{"compound": "TaAu₄", "space_group": "#139", "system": "niobium dopant on a tantalum site (Nb_Ta), 1 in 5", "method": "HSE12s", "N(E) within ~0.4 eV of EF [states/eV per atom]": 0.374}